{"formula": "ordered Mg₀.₂₅Cd₀.₂₅Zn₀.₅S", "sg": "P3m1", "case": "m/n superlattice, m = 2, n = 2", "xc": "DFT-LDA", "electron band mass [m₀]": 0.17}
{"formula": "K2SeBr3Cl3", "sg": "R3m", "case": "1 + 1 superlattice", "xc": "DFT (PBE)", "remark": "doubtful", "electron band mass [m₀]": 0.50}
{"formula": "AlGaO₃", "sg": "Cm", "case": "m/n superlattice, m = 1, n = 1", "xc": "DFT (PBEsol)", "electron band mass [m₀]": 0.40}
{"formula": "ZnGeAsP", "sg": "P4̄", "case": "m/n superlattice, m = 2, n = 2", "xc": "DFT (r2SCAN)", "remark": "doubtful", "electron band mass [m₀]": 0.09}
{"formula": "tetragonal PbTiO3", "sg": "P4mm", "xc": "LDA+U", "remark": "doubtful", "electron band mass [m₀]": 1.13}
{"formula": "CuAu-I Ga₀.₅Al₀.₅As", "xc": "GLLB-SC", "remark": "doubtful", "electron band mass [m₀]": 0.16}
{"formula": "ordered Sn₀.₅Ge₀.₅C", "sg": "P6₃mc", "xc": "DFT (PBEsol)", "electron band mass [m₀]": 0.15}
{"formula": "ordered Ba₀.₅Sr₀.₅Mg₂Bi₂", "sg": "P3̄m1", "case": "m/n superlattice, m = 1, n = 1", "xc": "DFT-LDA", "electron band mass [m₀]": 0.03}
{"formula": "MoSTe", "sg": "R3m", "xc": "r2SCAN+rVV10", "electron band mass [m₀]": 0.56}
{"formula": "cubic perovskite MgRbF3", "sg": "Pm-3m", "xc": "DFT (PBE)", "electron band mass [m₀]": 0.48}
{"formula": "ordered W₀.₅Mo₀.₅STe", "sg": "P3m1", "xc": "rev-vdW-DF2", "electron band mass [m₀]": 0.53}
{"formula": "ordered Ga₀.₅Al₀.₅P", "sg": "Pmc2₁", "xc": "DFT (PBEsol)", "electron band mass [m₀]": 0.31}
{"formula": "CsRbSe", "sg": "P4/mmm", "case": "m/n superlattice, m = 2, n = 2", "xc": "DFT (PBEsol)", "electron band mass [m₀]": 0.32}
{"formula": "ordered Zn₀.₅Cd₀.₅Se₀.₅Te₀.₅", "sg": "Pmm2", "case": "m/n superlattice, m = 1, n = 1", "xc": "WC", "electron band mass [m₀]": 0.06}
{"formula": "ordered Cd₀.₂₅Zn₀.₇₅Se₀.₅Te₀.₅", "sg": "P3m1", "xc": "DFT (r2SCAN)", "electron band mass [m₀]": 0.11}
{"formula": "SbAsS2I2", "sg": "Pmc21", "case": "2 + 2 superlattice", "xc": "r2SCAN+D3(BJ)", "electron band mass [m₀]": 0.32}
{"formula": "ordered InP₀.₅Sb₀.₂₅As₀.₂₅", "sg": "P4̄m2", "case": "m/n superlattice, m = 1, n = 1", "xc": "DFT (r2SCAN)", "remark": "doubtful: the gap is so narrow that the bands may be inverted", "electron band mass [m₀]": 0.02}
{"formula": "K2SeBr6", "sg": "Fm-3m", "xc": "DFT (PBE)", "electron band mass [m₀]": 0.39}
{"formula": "ordered BaZr₀.₅Ti₀.₅O₃", "sg": "P4/mmm", "case": "m/n superlattice, m = 1, n = 1", "xc": "PBEsol+SOC", "remark": "doubtful", "electron band mass [m₀]": 0.68}
{"formula": "Ge2STe", "sg": "Cm", "xc": "DFT (PBEsol)", "electron band mass [m₀]": 0.17}
{"formula": "NaAsSe₂", "sg": "Cm", "xc": "DFT (PBEsol)", "electron band mass [m₀]": 0.13}
{"formula": "ordered Zn₀.₅Cd₀.₅CO₃", "sg": "R32", "case": "m/n superlattice, m = 2, n = 2", "xc": "PBE+D3(BJ)", "electron band mass [m₀]": 0.71}
{"formula": "ordered Ge₀.₅Sn₀.₂₅Si₀.₂₅O₂", "sg": "P1", "case": "m/n superlattice, m = 1, n = 1", "xc": "DFT (PBEsol)", "electron band mass [m₀]": 0.50}
{"formula": "TaNbN2", "sg": "Imm2", "case": "1 + 1 superlattice", "xc": "DFT (PBE)", "electron band mass [m₀]": 0.48}
{"formula": "4H-ZnSe", "experiment": "ZnSe (cubic, F-43m): electron mass = 0.16 m_e", "xc": "DFT (r2SCAN)", "electron band mass [m₀]": 0.12}
{"formula": "ordered Hf₀.₅Ti₀.₅SiO₄", "sg": "Cmmm", "case": "m/n superlattice, m = 1, n = 1", "xc": "DFT (PBEsol)", "electron band mass [m₀]": 0.74}
{"formula": "ordered Mo₀.₅W₀.₅O₃", "sg": "Fm3̄m", "case": "m/n superlattice, m = 1, n = 1", "xc": "DFT (PBE)", "remark": "doubtful: the gap is so narrow that the bands may be inverted", "electron band mass [m₀]": 0.22}
{"formula": "CuAu-ordered Al₀.₅Ga₀.₅N", "case": "m/n superlattice, m = 1, n = 1", "xc": "DFT (r2SCAN)", "electron band mass [m₀]": 0.26}
{"formula": "SiGeN₂O", "sg": "Cm", "case": "m/n superlattice, m = 1, n = 1", "xc": "RPBE", "electron band mass [m₀]": 0.46}
{"formula": "ordered MgS₀.₅Te₀.₂₅Se₀.₂₅", "sg": "R3m", "case": "m/n superlattice, m = 1, n = 1", "xc": "MS2", "electron band mass [m₀]": 0.26}
{"formula": "Li2SrTaNbO7", "sg": "I4mm", "case": "1 + 1 superlattice", "xc": "DFT (PBEsol)", "electron band mass [m₀]": 0.43}
{"formula": "ordered AgAl₀.₅In₀.₅Te₂", "sg": "P222₁", "case": "m/n superlattice, m = 2, n = 2", "xc": "DFT-LDA", "electron band mass [m₀]": 0.06}